compound  symmetry  case  method  remark  result
substitutional Mn on the Al site at the Σ5(210)[001] symmetric tilt grain boundary of CsCl-type RuAl  -  with 0.84 solute atoms per square nanometre  PBEsol  not checked against measurements  segregation energy from the same sort of site in bulk RuAl (negative if bound) (most stable site) 0.00 eV
(101) face of alpha-cristobalite (SiO₂) bearing 4.9 fluorine atoms per square nanometer  -  Zr atom (bonded to 4 N, and to F of the surface) of intact adsorbed Zr(NMe2)4, adsorption density 0.61 nm⁻²  r²SCAN on r²SCAN+rVV10 geometries  at best metastable, as a reacted form is lower  Bader charge of Zr (ground state) 2.37 e; Bader charge of Zr (with the core hole, counting its charge) 2.28 e; adsorbate's gain of Bader electrons with the core hole (which overstates the charge transfer) 0.10
amorphous indium-gallium oxide (1:1 In:Ga)  -  O atom (neighbours Ga at 2.01 Å (which has 5 O), In at 2.16 Å (5 O), In at 2.24 Å (4 O), In at 2.34 Å (6 O); 2.62 Å from the defect) at an O vacancy (charge +2; the missing O was bonded to 2 In and 1 Ga; nearest metals In at 2.3 Å, In at 2.4 Å, Ga at 3.3 Å, In at 3.4 Å and In at 3.6 Å)  LAK with a full core hole on r²SCAN geometries  such values missed their lab check; a learned potential made the glass  shift of the onset of the O K-edge absorption (relative to the same atom without the defect) -0.47 eV; shift of the centroid of the O K-edge absorption (relative to the same atom without the defect) -0.22 eV
monoclinic hafnium oxide  P2₁/c  Nb-In pair (NbHf–InHf), charge -1, spin 1/2, about C1 symmetry, nucleus: O with 3 Hf at 2.15 to 2.26 Å and 1 Nb at 2.16 Å, 2.16 Å from the atom with the most spin  DD-PBE0 on HSE06 geometries  -  isotropic ¹⁷O hyperfine coupling a 1.39 MHz; axial ¹⁷O hyperfine coupling b (A∥ = a + 2b) -4.07 MHz; quadrupole coupling eQVzz/h of ¹⁷O -1.07 MHz; net spin on the atom (in its Voronoi cell) 0.037 electrons
isolated Cr adatom on H-terminated Si(100)-(2×1) (one H per dimer atom)  -  -  HSE06+D3(BJ)//r²SCAN+rVV10  the same calculation in r2SCAN+rVV10 missed its lab check on metal adatoms; the adatom is metastable, as it's lower once it enters or rearranges the surface; it lies within the top layers, so is no ordinary adatom; may depend on the cell and k-mesh  adsorption energy from the free atom (negative if bound) -1.519 eV
reactant complex of the gas-phase abstraction Rh(C2H4)2(acac) + F → Rh(CH3C(O)CHC(CH2)O)(C2H4)2 + HF  -  doublet; acac: acetylacetonate  PBE0-D3(BJ)//ωB97X-D3(BJ)  not checked against measurements  enthalpy at 298 K relative to the separated reactants -218.4 kJ/mol
Al(N(CH3)2)(acac) adsorbed on Al/Cu-terminated η2-CuAl(001) (axes b < c < a)  -  acac: acetylacetonate  rev-vdW-DF2  this method missed its lab check  formation energy (against Al(s), CH4(g), H2O(g), NH3(g) and H2(g)) 2.76 eV
the gas-phase insertion Ti(CH3)Cl3 + SiF2 → Ti(SiF2CH3)Cl3  -  -  ωB97X-D3(BJ)  -  Ti-C distance (reacting bond in the first reactant) 2.01 Å; Ti-C Mayer bond order (reacting bond in the first reactant) 1.20; Hirshfeld charge on the Ti in the first reactant 0.45 e